Calculated properties

With transition-state theory on r2SCAN+rVV10, we obtain for (1,3-cyclohexadiene)(methylcyclopentadienyl)iridium adsorbed on a full inhibitor layer of (dimethylamino)trimethylsilane (bound by SiMe3(NMe2) + H* → SiC3H9* + C2H7N; 2.8 per nm²) on a-SiO$_2$ with an OH site density of 4.1 sites/nm² (1.45 nm² surface unit cell) (remark: not checked against measurements; one patch of a glass that a learned potential made; the slab has a lower form; with estimated vibrations) a log10[k$_{des}$,mol (s⁻¹)] at 150 °C of 12.1.

Calculations on dimethylbis(methylcyclopentadienyl)hafnium adsorbed on a full inhibitor layer of butanethiol (bound by BuSH → C4H9S* + ½ H2; 5.7 per nm²), less one molecule per cell, on bare Ru(0001) slab (1.57 nm² surface unit cell) with transition-state theory on rev-vdW-DF2//r2SCAN+rVV10 (remark: not checked against measurements; with estimated vibrations) yield a log10[k$_{des}$,mol (s⁻¹)] at 150 °C of 12.2.